compound  symmetry  method  remark  formation energy [eV/atom]
MgGeN<sub>2</sub>  I-42d  r²SCAN+D3(BJ)  doubtful: it includes the strain energy of another functional's geometry  -0.8
PtAgGa<sub>6</sub>  P-6m2  HSE06  -  0.0
Ta<sub>2</sub>W<sub>2</sub>Ag  I4/mmm  HSE06  -  0.3
CsRbH2Cl4  I422  HSE06  -  -1.3
TaPt  Pmma  HSE06  -  -0.7
SrAlGaSe4  Ama2  MACE-MPA-0 (machine-learned potential)  -  -1.2
Ca<sub>4</sub>Al<sub>3</sub>GaAs<sub>4</sub>O<sub>4</sub>  P1  PBEsol  -  -1.7
K<sub>5</sub>CuSbAs  R3m  PET-MAD-S 1.6 (machine-learned potential)  -  -0.5
Bi2Au3NaKCs  #160  PBEsol  -  -0.3
ScIr3Al2  P4/mmm  HSE06  doubtful: it includes the strain energy of another functional's geometry  -1.2
SrPd<sub>2</sub>P<sub>2</sub>  I4/mmm  HSE06  doubtful: it includes the strain energy of another functional's geometry  -1.0
In3Au4Zn  P4/mmm  PBEsol+D3(BJ)  doubtful: it includes the strain energy of another functional's geometry  -0.1
Sr<sub>2</sub>SSe  P4/mmm  rSCAN  doubtful: it includes the strain energy of another functional's geometry  -2.4
Cs<sub>3</sub>RbCu<sub>2</sub>AsP  Pm  r2SCAN  -  -0.4
SrMg<sub>5</sub>  P6/mmm  PBEsol  -  0.0
Mg<sub>4</sub>Sc<sub>4</sub>CoNi  Cmmm  r2SCAN  -  -0.2
PbB<sub>2</sub>HfS<sub>6</sub>  R-3  LDA  -  -0.8
TaZnPtNi  I-4m2  HSE06  doubtful: it includes the strain energy of another functional's geometry  -0.4
BaLaNi<sub>2</sub>Ru<sub>2</sub>Ge<sub>4</sub>  C222  BEEF-vdW  -  -0.5
MgVAsO<sub>2</sub>F<sub>8</sub>  Cm  r²SCAN+D3(BJ)  -  -2.7
W5VN6  P-6m2  optB86b-vdW  -  -0.5
CuHg<sub>2</sub>AlTe<sub>4</sub>  Cm  HSE06  -  -0.4
RuPdInGa  Pmmm  BEEF-vdW  -  -0.3
Sn<sub>4</sub>GeTe<sub>5</sub>  I4  HSE06  -  -0.2